Calculations on interstitial S in Ni5B2 (space group C2/c) with r2SCAN (remark: with one B atom pushed out of its site) yield a lattice volume expansion due to a single sulfur interstitial of 14.1 Å3.

Calculations on interstitial S in Ti2SiC (space group P6_3/mmc) with r2SCAN yield a lattice volume expansion due to a single sulfur interstitial of 11.5 Å3 and a change in total cell magnetisation on addition of one sulfur atom of 0.00 μ_B.

Calculations on interstitial S in Zr2TaC3 (space group I4/mmm) with r2SCAN (remark: with one C atom pushed out of its site) yield a lattice volume expansion due to a single sulfur interstitial of 22.0 Å3.